DFT results

formula	space group	system	functional	density of electronic states g(E) within roughly 0.2 eV on either side of the Fermi level [states/eV per atom]
CoNiGeSi	Pmn2₁, #31	biaxially strained by -3.6% in the (001) plane, cell otherwise fixed	GGA-PBEsol	0.361